[r²SCAN+SOC] strontium arsenide (Sr3As2) (Immm), (100) slab, film 11.4 angstroms in thickness (remark: doubtful: it includes the strain energy of another functional's geometry): surface formation energy = 0.78 J m-2
[r²SCAN+D3(BJ)+SOC] Ti3AuAl2 (Cmmm), (100) surface, 7.8 Å film (remark: doubtful: it includes the strain energy of another functional's geometry): surface formation energy = 2.20 J m-2
[DFT (r2SCAN)] HfCuNS (R-3m), (11-20) slab, film 3.6 angstroms in thickness: surface formation energy = 1.15 J m-2
[hybrid DFT (HSE06)] AmCl3 (P63/m), (0001) surface, 4.1 Å film (remark: doubtful: it includes the strain energy of another functional's geometry): surface formation energy = -0.06 J m-2
[MS1] sodium silver thallium selenide (NaAg2TlSe2) (P-3m1), (11-20) slab, film 11.1 angstroms in thickness (remark: doubtful: it includes the strain energy of another functional's geometry): surface formation energy = 0.29 J m-2
[r²SCAN+rVV10] SrCo2N2 (I4/mcm), (101) surface, 12.1 Å film: surface formation energy = 1.44 J m-2
[hybrid DFT (HSE06)] Mg-Ir-Zn compound Mg2IrZn2 (C2/c), (001) slab, film 13.2 angstroms in thickness (remark: doubtful: it includes the strain energy of another functional's geometry): surface formation energy = 1.19 J m-2
[r²SCAN+rVV10] Nb-V-Mn compound Nb4VMn5 (P4/mmm), (110) slab, film 4.2 angstroms in thickness (remark: doubtful): surface formation energy = 2.38 J m-2
[DFT (r2SCAN)] Ni-Cu compound Ni7Cu3 (C2/m), (110) slab, film 10.1 angstroms in thickness: surface formation energy = 2.39 J m-2
[DFT-PBEsol] Mn-Pt compound MnPt3 (P6_3/mmc), (0001) slab, film 9.0 angstroms in thickness: surface formation energy = 1.84 J m-2
[hybrid DFT (HSE06)] Ca-Mg-Y-Zn compound CaMgYZn (P4mm), (110) slab, film 7.6 angstroms in thickness (remark: doubtful: it includes the strain energy of another functional's geometry): surface formation energy = 0.82 J m-2
[DFT (r2SCAN)] aragonite CaCO3, (001) slab, film 15.9 angstroms in thickness: surface formation energy = 0.73 J m-2; vs measured: CaCO3 (R-3c): surface energy 0.23 J/m² (single crystal, solid-vapour)